Task: estimate the r2SCAN-D4//ωB97X-D3(BJ) result for gaseous ZnH(SiMe3) (name: hydrido(trimethylsilyl)zinc) (remark: not checked against measurements).
Answer: IP_vert 8.34 eV and adiabatic ionization potential 7.78 eV

Q: What does r2SCAN-D4//ωB97X-D3(BJ) give for gaseous SiMe (name: methylsilicon) (remark: not checked against measurements)?
A: The IP_vert is 7.27 eV, the adiabatic ionization potential is 7.17 eV, the vertical electron affinity (VEA) is 0.92 eV and the anion vertical electron detachment energy (VEDE) is 1.06 eV.